Relaxed structures from a DFT study of S on Ge's site next to a vacancy of Ge in Ge (Fd-3m)

They can include metastable forms and reference structures, such as a clean host or a free molecule. Learned potentials proposed many of the starting structures, and made any amorphous part.

A periodic cell (Ge214S, charge -1, net moment 1 μB), relaxed in HSE06:
215
Lattice="-16.9712 0.0001 0 -0.0001 16.9732 0 0 0 -16.9735" pbc="T T T"
Ge -4.892 12.11 -16.369
Ge -2.21 14.757 -16.399
Ge -16.285 0.685 -16.288
Ge -10.613 0.695 -16.274
Ge -4.946 0.69 -16.275
Ge -13.437 3.521 -16.272
Ge -7.764 3.54 -16.273
Ge -2.126 3.527 -16.273
Ge -16.256 6.336 -16.258
Ge -10.596 6.36 -16.269
Ge -4.921 6.404 -16.276
Ge -13.403 9.185 -16.257
Ge -7.77 9.208 -16.28
Ge -10.599 12.027 -16.271
Ge -13.476 14.821 -16.28
Ge -7.765 14.85 -16.273
Ge -2.08 9.178 -16.243
Ge -16.245 11.978 -16.247
Ge -12.02 2.112 -14.855
Ge -6.356 2.115 -14.862
Ge -0.711 2.108 -14.861
Ge -9.183 4.947 -14.853
Ge -3.532 4.957 -14.865
Ge -6.361 7.791 -14.862
Ge -9.186 10.61 -14.856
Ge -3.537 10.671 -14.905
Ge -12.029 13.434 -14.865
Ge -6.341 13.425 -14.877
Ge -0.771 13.43 -14.911
Ge -3.521 16.222 -14.897
Ge -14.863 16.26 -14.865
Ge -9.189 16.26 -14.862
Ge -14.84 4.93 -14.843
Ge -12.001 7.767 -14.84
Ge -0.667 7.761 -14.831
Ge -14.829 10.566 -14.832
Ge -2.131 0.684 -13.463
Ge -4.922 9.204 -13.473
Ge -7.767 12.029 -13.452
Ge -16.278 14.821 -13.478
Ge -4.951 14.852 -13.455
Ge -13.441 0.697 -13.444
Ge -7.777 0.706 -13.445
Ge -16.269 3.522 -13.439
Ge -10.604 3.532 -13.44
Ge -4.947 3.539 -13.446
Ge -13.431 6.358 -13.433
Ge -7.769 6.369 -13.44
Ge -2.126 6.363 -13.436
Ge -16.254 9.185 -13.405
Ge -10.595 9.196 -13.434
Ge -13.433 12.027 -13.435
Ge -2.123 12.022 -13.436
Ge -10.611 14.849 -13.447
Ge -14.853 2.112 -12.022
Ge -9.19 2.12 -12.025
Ge -3.532 2.117 -12.037
Ge -12.016 4.946 -12.018
Ge -0.703 4.947 -12.023
Ge -6.358 4.953 -12.024
Ge -14.838 7.767 -12.003
Ge -9.182 7.782 -12.019
Ge -3.533 7.791 -12.028
Ge -12.018 10.605 -12.02
Ge -6.347 10.614 -12.041
Ge -0.711 10.612 -12.016
Ge -14.863 13.434 -12.031
Ge -9.192 13.435 -12.032
Ge -3.541 13.443 -12.027
Ge -0.714 16.248 -12.044
Ge -12.025 16.261 -12.026
Ge -6.361 16.265 -12.03
Ge -16.271 0.695 -10.615
Ge -10.609 0.706 -10.611
Ge -4.95 0.712 -10.616
Ge -13.438 3.532 -10.606
Ge -7.777 3.539 -10.61
Ge -2.124 3.536 -10.608
Ge -16.267 6.36 -10.598
Ge -10.603 6.368 -10.605
Ge -4.946 6.374 -10.608
Ge -13.432 9.196 -10.597
Ge -7.763 9.201 -10.61
Ge -2.125 9.198 -10.601
Ge -16.269 12.027 -10.601
Ge -10.605 12.026 -10.606
Ge -4.947 12.025 -10.608
Ge -13.445 14.849 -10.613
Ge -2.123 14.85 -10.608
Ge -7.781 14.853 -10.616
Ge -12.023 2.12 -9.192
Ge -6.362 2.127 -9.195
Ge -0.712 2.117 -9.19
Ge -14.851 4.947 -9.184
Ge -9.189 4.954 -9.191
Ge -3.531 4.964 -9.186
Ge -12.017 7.782 -9.183
Ge -6.354 7.791 -9.185
Ge -0.708 7.784 -9.187
Ge -14.853 10.61 -9.187
Ge -9.184 10.615 -9.186
Ge -3.532 10.62 -9.183
Ge -12.031 13.435 -9.193
Ge -6.367 13.442 -9.197
Ge -0.716 13.436 -9.183
Ge -14.86 16.26 -9.191
Ge -9.195 16.267 -9.196
Ge -3.539 16.272 -9.198
Ge -13.443 0.706 -7.778
Ge -7.78 0.711 -7.781
Ge -2.121 0.696 -7.768
Ge -16.27 3.54 -7.766
Ge -10.608 3.539 -7.778
Ge -4.948 3.544 -7.778
Ge -13.438 6.369 -7.77
Ge -7.774 6.373 -7.776
Ge -2.126 6.39 -7.757
Ge -16.277 9.208 -7.771
Ge -10.608 9.201 -7.765
Ge -4.943 9.206 -7.761
Ge -13.45 12.029 -7.768
Ge -7.763 12.026 -7.765
Ge -2.128 12.032 -7.753
Ge -16.271 14.85 -7.766
Ge -10.615 14.853 -7.783
Ge -4.951 14.856 -7.784
Ge -14.86 2.115 -6.357
Ge -9.193 2.127 -6.364
Ge -3.538 2.122 -6.366
Ge -12.022 4.953 -6.359
Ge -6.358 4.963 -6.359
Ge -14.86 7.791 -6.362
Ge -9.183 7.791 -6.355
Ge -9.196 13.442 -6.368
Ge -12.028 16.265 -6.362
Ge -6.368 16.271 -6.369
Ge -0.712 4.97 -6.346
Ge -3.517 7.827 -6.322
Ge -12.039 10.614 -6.348
Ge -6.332 10.632 -6.333
Ge -0.703 10.619 -6.336
Ge -14.875 13.425 -6.342
Ge -3.548 13.462 -6.35
Ge -0.729 16.238 -6.339
Ge -10.614 0.712 -4.951
Ge -13.453 14.852 -4.952
Ge -7.783 14.856 -4.952
Ge -16.273 0.69 -4.947
Ge -4.947 0.704 -4.948
Ge -13.444 3.539 -4.948
Ge -7.777 3.544 -4.949
Ge -2.123 3.535 -4.947
Ge -16.274 6.404 -4.922
Ge -10.606 6.374 -4.947
Ge -4.945 6.389 -4.946
Ge -13.471 9.204 -4.922
Ge -7.76 9.206 -4.944
Ge -2.187 9.326 -4.87
Ge -10.606 12.025 -4.948
Ge -4.892 12.019 -4.893
Ge -16.367 12.11 -4.893
Ge -2.088 14.788 -4.892
Ge -3.55 16.236 -3.55
Ge -12.035 2.117 -3.532
Ge -6.365 2.122 -3.539
Ge -0.718 2.107 -3.534
Ge -14.862 4.957 -3.533
Ge -9.185 4.964 -3.532
Ge -3.539 4.955 -3.54
Ge -12.026 7.791 -3.534
Ge -6.321 7.827 -3.518
Ge -0.764 7.837 -3.529
Ge -9.181 10.62 -3.532
Ge -14.903 10.672 -3.538
Ge -12.025 13.443 -3.542
Ge -6.349 13.462 -3.548
Ge -14.895 16.222 -3.522
Ge -9.197 16.272 -3.539
Ge -3.306 10.947 -3.307
Ge -1.03 13.167 -3.326
Ge -4.869 9.327 -2.187
Ge -16.397 14.758 -2.21
Ge -13.461 0.684 -2.131
Ge -7.767 0.696 -2.121
Ge -2.131 0.677 -2.131
Ge -16.27 3.528 -2.126
Ge -10.606 3.536 -2.125
Ge -4.946 3.535 -2.123
Ge -13.434 6.364 -2.127
Ge -7.755 6.39 -2.127
Ge -2.121 6.367 -2.122
Ge -16.241 9.179 -2.08
Ge -10.599 9.199 -2.125
Ge -13.434 12.022 -2.124
Ge -7.752 12.032 -2.128
Ge -10.607 14.85 -2.124
Ge -4.891 14.788 -2.089
Ge -3.325 13.167 -1.03
Ge -3.528 7.837 -0.764
Ge -14.909 13.43 -0.771
Ge -14.859 2.108 -0.711
Ge -9.188 2.117 -0.713
Ge -3.533 2.107 -0.718
Ge -12.021 4.947 -0.704
Ge -0.711 4.944 -0.711
Ge -6.345 4.97 -0.713
Ge -14.829 7.761 -0.667
Ge -9.185 7.784 -0.709
Ge -12.014 10.612 -0.711
Ge -6.335 10.619 -0.703
Ge -9.181 13.436 -0.716
Ge -12.043 16.248 -0.714
Ge -6.338 16.238 -0.729
Ge -0.72 16.218 -0.72
S -0.634 10.533 -0.634
